Ruddlesden–Popper Cs<sub>2</sub>SnI<sub>2</sub>Cl<sub>2</sub> was studied in r²SCAN+rVV10, where its in-plane (ab) hole effective mass equals 0.18 m_0.

Within DFT (r2SCAN), HfAgGe in I4/mmm is found to have a R(450 nm) of 44 %, a R(550 nm) of 48 %, a R(633 nm) of 51 % and a R(650 nm) of 51 %.

Within DFT (r2SCAN), Ba<sub>2</sub>PdAu in P4/mmm, no. 123 is found to have a free-carrier plasma frequency of 4.31 eV, a √⟨v_F²⟩ of 6.73 ×10⁵ m/s, a resistivity–mean free path product (ρλ) of 18.0 ×10⁻¹⁶ Ω m², a minimum plasma frequency of 4.29 eV, a maximum plasma frequency of 4.35 eV and a product of resistivity and electron mean free path along the most favourable axis of 17.2 ×10⁻¹⁶ Ω m².

ScPt<sub>2</sub>Ga in I4/mmm, no. 139 was studied in DFT (r2SCAN), where its R(450 nm) equals 54 %, its R(550 nm) equals 60 %, its R(633 nm) equals 60 % and its R(650 nm) equals 60 %.

Cs<sub>2</sub>PbBr<sub>3</sub>F in Immm, no. 71 was studied in r²SCAN+rVV10, where its electron density-of-states effective mass equals 1.4 m_0, its effective density of states in the conduction band at 300 K equals 4.4e+19 cm⁻³, its energy separation to the next conduction band equals 0.32 eV, its valence-band hole effective mass equals 0.40 m_0, its hole density-of-states effective mass equals 1.1 m_0 and its VB effective density of states at 300 K equals 3.1e+19 cm⁻³.

SrSn2As2 in R-3m was studied in hybrid DFT (HSE06), where its calculated E<sub>g</sub>^SOC equals 0.00 eV.

Within DFT (r2SCAN), Ba<sub>3</sub>Ni(CN)<sub>3</sub> in P6<sub>3</sub>/m, no. 176 is found to have an imaginary dielectric function ε<sub>2</sub> (interband only) at 0.5 eV of 1.3, an imaginary dielectric function ε<sub>2</sub> (interband only) at 0.75 eV of 0.80, an imaginary dielectric function ε<sub>2</sub> (interband only) at 1 eV of 2.9, an imaginary dielectric function ε<sub>2</sub> (interband only) at 1.25 eV of 14, an imaginary dielectric function ε<sub>2</sub> (interband only) at 1.5 eV of 16 and an imaginary dielectric function ε<sub>2</sub> (interband only) at 2 eV of 7.9.

Within DFT (r2SCAN), Ti4Pd3Pt in Pmmm is found to have a saturation magnetic polarisation J<sub>s</sub> of 0.26 T and a spin polarization P at the Fermi energy of 21 %.